* monoclinic Th₃B₂C₃ [P2/m, No. 10]: r2SCAN+rVV10 net spin moment 0.00 μB/atom